DFT results

Task: estimate the r²SCAN result for SrCa₂MgO₄ (Cmmm).
Answer: crystallographic density Dx 3.958 g/cm³, nearest-neighbor distance averaged over all atoms 2.320 Å, a 6.736 Å, lattice constant b 9.510 Å, cell length c 3.355 Å and average bond length from Ca to its 6 closest atoms 2.381 Å

Task: estimate the PBEsol result for Ge₃SnTe₄ (I-42m).
Answer: crystallographic density Dx 6.090 g/cm³, nearest-neighbor distance averaged over all atoms 2.845 Å, a 7.628 Å, cell length c 7.939 Å and average Ge-site bond length (4 nearest neighbors) 2.811 Å

Q: What does r²SCAN give for Sn₇Ge₃PbSi (P3m1)?
A: The crystallographic density Dx is 5.697 g/cm³, the nearest-neighbor distance averaged over all atoms is 2.678 Å, the a is 4.450 Å, the cell length c is 21.83 Å, the average bond length from Si to its 4 closest atoms is 2.689 Å and the average bond length from Pb to its 4 closest atoms is 2.720 Å.

Q: What does HSE06+D3 give for antimony triselenide (Sb₂Se₃) (P-3m1)?
A: The crystallographic density Dx is 5.763 g/cm³, the nearest-neighbor distance averaged over all atoms is 2.812 Å, the a is 4.000 Å, the cell length c is 9.988 Å and the mean distance between the Se site and its first-shell neighbors is 2.872 Å.
When Sb2Se3 (Pnma) is measured, the density is 5.81 g/cm³ (300 K).

Q: What does r²SCAN give for NaIn₂GaBr₄ (P2/m)?
A: The crystallographic density Dx is 4.115 g/cm³, the nearest-neighbor distance averaged over all atoms is 3.114 Å, the a is 7.734 Å, the lattice constant b is 4.435 Å, the cell length c is 7.968 Å and the lattice parameter β (conventional cell) is 108.6 °.

Q: What does r²SCAN give for LiCaZrAu (F-43m)?
A: The crystallographic density Dx is 6.519 g/cm³, the nearest-neighbor distance averaged over all atoms is 3.027 Å, the a is 6.990 Å and the average Ca-site bond length (8 nearest neighbors) is 3.027 Å.

Q: What does r²SCAN give for KInO₂ (R-3m)?
A: The crystallographic density Dx is 5.331 g/cm³, the nearest-neighbor distance averaged over all atoms is 2.344 Å, the a is 3.310 Å, the cell length c is 18.31 Å and the average In-site bond length (6 nearest neighbors) is 2.223 Å.

Task: estimate the r²SCAN result for MgScCu (P-62m).
Answer: crystallographic density Dx 3.951 g/cm³, nearest-neighbor distance averaged over all atoms 2.720 Å, a 7.182 Å, cell length c 3.748 Å and average Cu-site bond length (9 nearest neighbors) 2.789 Å

Q: What does r²SCAN give for chalcopyrite MgSnP₂?
A: The crystallographic density Dx is 3.412 g/cm³, the nearest-neighbor distance averaged over all atoms is 2.525 Å, the a is 5.893 Å, the cell length c is 11.49 Å and the average Sn-site bond length (4 nearest neighbors) is 2.519 Å.

Task: estimate the r²SCAN result for LaZnSi (Imma).
Answer: crystallographic density Dx 5.728 g/cm³, nearest-neighbor distance averaged over all atoms 2.695 Å, a 4.120 Å, lattice constant b 8.912 Å, cell length c 7.338 Å and average Si-site bond length (4 nearest neighbors) 2.624 Å

Task: estimate the PBEsol result for Fr₂Na₃ICl₄ (Cm).
Answer: crystallographic density Dx 3.977 g/cm³, nearest-neighbor distance averaged over all atoms 2.914 Å, a 15.67 Å, lattice constant b 4.592 Å, cell length c 11.10 Å and lattice parameter β (conventional cell) 125.0 °

Q: What does r²SCAN give for FeIn (Pm-3m)?
A: The crystallographic density Dx is 8.720 g/cm³, the nearest-neighbor distance averaged over all atoms is 2.764 Å, the a is 3.191 Å and the average In-site bond length (8 nearest neighbors) is 2.764 Å.

Q: What does r²SCAN give for TaCoAl (Imma)?
A: The crystallographic density Dx is 10.80 g/cm³, the nearest-neighbor distance averaged over all atoms is 2.533 Å, the a is 4.923 Å, the lattice constant b is 4.977 Å, the cell length c is 6.698 Å and the average Co-site bond length (6 nearest neighbors) is 2.435 Å.

Q: What does PBEsol give for Ir₃Au (R-3m)?
A: The crystallographic density Dx is 21.76 g/cm³, the nearest-neighbor distance averaged over all atoms is 2.692 Å, the a is 2.746 Å, the cell length c is 27.11 Å and the average Au-site bond length (12 nearest neighbors) is 2.797 Å.

Task: estimate the HSE06 result for HgSc4As4Se (R3m).
Answer: crystallographic density Dx 4.410 g/cm³, nearest-neighbor distance averaged over all atoms 2.613 Å, a 4.342 Å, cell length c 52.50 Å and average Sc-site bond length (4 nearest neighbors) 2.637 Å

Q: What does r²SCAN give for Ca₂AlGa₃Te₈ (Pm)?
A: The crystallographic density Dx is 4.956 g/cm³, the nearest-neighbor distance averaged over all atoms is 2.737 Å, the a is 6.667 Å, the lattice constant b is 11.53 Å, the cell length c is 6.673 Å and the lattice parameter β (conventional cell) is 119.1 °.

Q: What does r2SCAN+rVV10 give for AuTlI₃Br (Cc)?
A: The crystallographic density Dx is 6.336 g/cm³, the nearest-neighbor distance averaged over all atoms is 2.720 Å, the a is 9.672 Å, the lattice constant b is 13.79 Å, the cell length c is 7.979 Å and the lattice parameter β (conventional cell) is 121.9 °.

Task: estimate the r²SCAN result for Ba₂CaTaSe₆ (C2/m).
Answer: crystallographic density Dx 5.519 g/cm³, nearest-neighbor distance averaged over all atoms 2.730 Å, a 12.95 Å, lattice constant b 6.949 Å, cell length c 7.950 Å and lattice parameter β (conventional cell) 125.4 °

Q: What does r2SCAN+rVV10 give for SnZnTe₂ (P3m1)?
A: The crystallographic density Dx is 5.491 g/cm³, the nearest-neighbor distance averaged over all atoms is 2.704 Å, the a is 4.275 Å, the cell length c is 16.78 Å and the average Sn-site bond length (4 nearest neighbors) is 2.889 Å.

Q: What does r²SCAN give for Ta₂ZrC₂Si (I4mm)?
A: The crystallographic density Dx is 9.769 g/cm³, the nearest-neighbor distance averaged over all atoms is 2.227 Å, the a is 3.321 Å, the cell length c is 15.57 Å and the average Zr-site bond length (5 nearest neighbors) is 2.337 Å.

Q: What does r²SCAN give for Hf₃C₂F (P-3m1)?
A: The crystallographic density Dx is 12.04 g/cm³, the nearest-neighbor distance averaged over all atoms is 2.278 Å, the a is 3.342 Å, the cell length c is 8.244 Å and the average F-site bond length (6 nearest neighbors) is 2.569 Å.

Q: What does r²SCAN give for PdPt2Te3Se3 (R3)?
A: The crystallographic density Dx is 8.904 g/cm³, the nearest-neighbor distance averaged over all atoms is 2.608 Å, the a is 6.782 Å, the cell length c is 15.68 Å, the average bond length from Pd to its 6 closest atoms is 2.633 Å and the average bond length from Pt to its 6 closest atoms is 2.619 Å.

Q: What does PBEsol give for RhCuAg₄ (Pmmm)?
A: The crystallographic density Dx is 10.85 g/cm³, the nearest-neighbor distance averaged over all atoms is 2.739 Å, the a is 2.761 Å, the lattice constant b is 3.921 Å, the cell length c is 8.456 Å and the average Cu-site bond length (12 nearest neighbors) is 2.764 Å.

Task: estimate the PBEsol result for K₄CdAsP (R3m).
Answer: crystallographic density Dx 2.448 g/cm³, nearest-neighbor distance averaged over all atoms 2.928 Å, a 5.683 Å, cell length c 27.26 Å, mean shortest distance from As to any other atom 2.480 Å and mean shortest distance from P to any other atom 2.389 Å